tetragonal LiPd4SiI3 (P4/mmm) by r2SCAN+rVV10 → net magnetic moment μ 0.00 μB per atom